DFT results

Calculations on La4Pd2N (C2/m) with r2SCAN yield an electrons per atom (filled shells, La 5d) of 1.9, a band centre from the Fermi level (filled shells, La 5d) of -1.90 eV, an electrons per atom (filled shells, La 4f) of 0.2, a band centre from the Fermi level (filled shells, La 4f) of -2.00 eV, an electrons per atom (filled shells, Pd 4d) of 9.2 and a band centre from the Fermi level (filled shells, Pd 4d) of -3.27 eV. With r2SCAN, we obtain for TiMnPd4 (C2/m) an electrons per atom (filled shells, Ti 3d) of 2.7, a band centre from the Fermi level (filled shells, Ti 3d) of -2.48 eV, an electrons per atom (filled shells, Mn 3d) of 5.4, a band centre from the Fermi level (filled shells, Mn 3d) of -3.13 eV, an electrons per atom (filled shells, Pd 4d) of 9.3 and a band centre from the Fermi level (filled shells, Pd 4d) of -3.15 eV. With r2SCAN, we obtain for Ba2Pd4AuIn3 (P-4m2) an electrons per atom (filled shells, In 5s) of 1.4, a band centre from the Fermi level (filled shells, In 5s) of -5.56 eV, an electrons per atom (filled shells, In 5p) of 2.1 and a band centre from the Fermi level (filled shells, In 5p) of -2.44 eV. With r²SCAN+rVV10, we obtain for BaHgGeSe4 (Ama2) an electrons per atom (filled shells, Ba 5p) of 6.0, a band centre from the valence band top (filled shells, Ba 5p) of -12.33 eV, an electrons per atom (filled shells, Hg 5d) of 10, a band centre from the valence band top (filled shells, Hg 5d) of -6.28 eV, an electrons per atom (filled shells, Ge 4s) of 1.3 and a band centre from the valence band top (filled shells, Ge 4s) of -9.48 eV.